Computed values

1. trigonal Zr3Co8In intermetallic (P3m1), Hf_Zr defect (next to 12 Co and 4 Zr), doped with 16.7% hafnium: PBEsol+DMFT largest long-lived d-shell local moment in the paramagnetic state 0.347 μB, largest equal-time local magnetic moment of any d shell 1.489 μB
2. trigonal ZrNi8Zn3 intermetallic (P3m1), neutral v_Zn defect (next to 12 Ni and 4 Zn), 36 atoms/cell: PBEsol+DMFT largest long-lived d-shell local moment in the paramagnetic state 0.198 μB, largest equal-time local magnetic moment of any d shell 1.004 μB
3. IrCo6Ni5 (Cmmm): PBEsol+DMFT largest long-lived d-shell local moment in the paramagnetic state 1.044 μB, largest equal-time local magnetic moment of any d shell 1.694 μB
4. tetragonal La2RhNiB2N2 (P-4m2), neutral v_Ni defect, 32 atoms/cell: PBEsol+DMFT largest long-lived d-shell local moment in the paramagnetic state 0.031 μB, largest equal-time local magnetic moment of any d shell 1.218 μB